{"compound": "Ba2SnO4", "space_group": "Pnma", "method": "rigid-ion Morse (force field)", "lowest optical phonon frequency at Γ (imaginary shown as negative) [1/cm]": -108.2}
{"compound": "AuSiAs", "space_group": "#216", "method": "MACE-MPA-0 (machine-learned potential)", "lowest optical phonon frequency at Γ (imaginary shown as negative) [1/cm]": 85.86}